{"formula": "an O vacancy near the interface of SiO2 on Si(001)", "case": "0.1 Å into the Si from interface 1, total charge +1, reaction: Si-H-Si → Si-Si + H on a nearby anion", "xc": "r2SCAN + transition-state theory with a kT/h prefactor", "remark": "one path at one site in one model; more than one step, with one saddle converged; the products have a lower arrangement; not checked against measurements", "log10 of the zero-point-corrected reverse rate per second (at 125 °C)": 7.4, "log10 of the zero-point-corrected reverse rate per second (at 400 °C)": 9.9}
{"formula": "a Ge dangling bond (backed by two Si and one Ge) near the interface of SiO2 on relaxed Si0.75Ge0.25(001)", "case": "1.4 Å into the Si0.75Ge0.25 from interface 1, total charge +1, reaction: Ge-H + H in a bond of the channel → bare Ge + H2", "xc": "r2SCAN + transition-state theory with a kT/h prefactor", "remark": "one path at one site in one model; the same calculation in HSE06 missed its lab check", "log10 of the zero-point-corrected reverse rate per second (at 125 °C)": 3.7, "log10 of the zero-point-corrected reverse rate per second (at 400 °C)": 7.7}